Computed values

## SnTaGe2 [P3m1]
GGA-PBE results
crystallographic density D_x: 6.628 g/cc
mean nearest-neighbour distance: 2.575 Å
unit-cell edge length a: 4.227 Å
lattice parameter c: 7.203 Å
mean bond length between the Ta site and its 4 nearest neighbours: 2.563 Å

## beta-GaSe [P63/mmc], started as P63/mmc
PBE+D3(BJ) results
crystallographic density D_x: 5.028 g/cc
mean nearest-neighbour distance: 2.459 Å
unit-cell edge length a: 3.770 Å
lattice parameter c: 15.96 Å
minimum nearest-neighbour distance for Ga: 2.444 Å
experimental value: density = 5.03 g/cm³ (hexagonal), a = 3.755 Å (β (GaS type), β assignment uncertain)

## ZrVN2 [P-6m2]
GGA-PBE results
crystallographic density D_x: 6.818 g/cc
mean nearest-neighbour distance: 2.152 Å
unit-cell edge length a: 2.984 Å
lattice parameter c: 5.374 Å
mean bond length between the V site and its 6 nearest neighbours: 2.117 Å

## bismuth monoiodide [Pm-3m]
r²SCAN+D3(BJ) results
crystallographic density D_x: 8.653 g/cc
mean nearest-neighbour distance: 3.472 Å
unit-cell edge length a: 4.009 Å
minimum nearest-neighbour distance for Bi: 3.472 Å

## InGa2Sb3 [Imm2]
LDA results
remark: doubtful
crystallographic density D_x: 5.780 g/cc

## Li2H2NCl [Pm]
GGA-PBE results
crystallographic density D_x: 1.710 g/cc
mean nearest-neighbour distance: 1.619 Å
unit-cell edge length a: 3.442 Å
unit-cell parameter b: 2.896 Å
lattice parameter c: 6.367 Å
∠(a, c) of the conventional cell: 90.75 °

## ReBC [P6_3mc]
GGA-PBE results
crystallographic density D_x: 13.27 g/cc
mean nearest-neighbour distance: 1.880 Å
unit-cell edge length a: 2.816 Å
lattice parameter c: 7.619 Å
mean bond length between the Re site and its 14 nearest neighbours: 2.502 Å

## CsRbTeI6 [F-43m]
GGA-PBEsol results
crystallographic density D_x: 4.753 g/cc
mean nearest-neighbour distance: 3.187 Å
unit-cell edge length a: 11.57 Å
mean bond length between the Te site and its 6 nearest neighbours: 2.929 Å